First-principles data

TlFeF6 (space group P-31c) by r2SCAN+U => mean Bader basin volume V_Bader of Tl 14.8 Å³, mean Bader basin volume V_Bader of Fe 7.2 Å³, mean Bader basin volume V_Bader of F 14.6 Å³
Ti2CrNiRh2Al2 (space group P-4m2) by r²SCAN => interband ε2 at 3 eV 19, interband ε2 at 5 eV 10
Sb3O(PO4)3 (space group P2_1/m) by r²SCAN => bandgap (r2SCAN, SOC not included) 1.73 eV
NaB(OH)4 (space group P2_12_12_1) by r²SCAN => conduction-band effective mass 0.54 m0
CoPt (space group Pmma) by r²SCAN => E_form -0.1 eV atom⁻¹; vs experiment: CoPt (P4/mmm): formation enthalpy -26.8 kJ/mol (ordered)
PrCuCd (space group P-62m) by r²SCAN => shortest Cu–Cd distance 2.74 Å, shortest Pr–Cu distance 3.06 Å
Ba8Pt3Au2 (space group C2/m) by r²SCAN => density of states at the Fermi energy including spin-orbit interaction 0.51 per eV per atom
Y5Au4In (space group P4/mmm) by r²SCAN => cell volume per atom 24 Å³/atom
MnNiAs (space group P-62m) by r²SCAN => ρλ along the worst axis 41.9 ×10⁻¹⁶ Ω m²
C3H14N2O11S2U (space group P2/c) by r2SCAN+rVV10 shifted to the HSE06 gap => b-axis refractive index at 589 nm 1.63, 589 nm refractive index for polarization 21° off the c-axis 1.65, n (λ = 589 nm, E at 31° to a) 1.69
MgTi3O6 (space group R-3) by r2SCAN+U => second-order elastic constant C15 -1.1 GPa
LaRh2Cu2B (space group Cmm2) by r²SCAN => interband ε2 at 3 eV 14, interband ε2 at 5 eV 7.4
Ba2FeReO6 (space group I4/mmm) by r²SCAN => Curie point 385 K, mean-field transition temperature TMF 489 K, paramagnetic Curie–Weiss temperature 489 K, total magnon bandwidth W_mag 121 meV; vs experiment: Ba2FeReO6 (perovskite, Fm-3m): Curie temperature 303 K
CuCrGeS4 (space group Imma) by r²SCAN => G 51.2 GPa, Young's modulus E 130 GPa, Poisson coefficient 0.27, mass per unit volume 4.30 g cm⁻³, bulk modulus B 95.3 GPa, elastic anisotropy (universal index) 0.40
KNaRuBr6 (space group P312) by r2SCAN+rVV10 => computed direct band gap 0.38 eV
Mn2NiCuSb2 (space group R3m) by r²SCAN => mean Bader basin volume V_Bader of Mn 13.3 Å³, mean Bader basin volume V_Bader of Ni 14.6 Å³, mean Bader basin volume V_Bader of Cu 14.9 Å³, mean Bader basin volume V_Bader of Sb 25.7 Å³